Calculations on Ag on Zn's site next to a vacancy of Zn in wurtzite ZnO [P63mc] (charge 0, spin 1/2, about Cs symmetry, nucleus: Zn with 4 O at 1.94 to 2.01 Å, 2.01 Å from the atom with the most spin) with HSE06 (remark: the isotropic part lacks core polarization) yield a smallest-magnitude principal value of the ⁶⁷Zn hyperfine tensor of -15.6 MHz, an intermediate-magnitude principal value of the ⁶⁷Zn hyperfine tensor of -16.3 MHz and a ⁶⁷Zn HFC tensor eigenvalue of greatest magnitude of -20.5 MHz.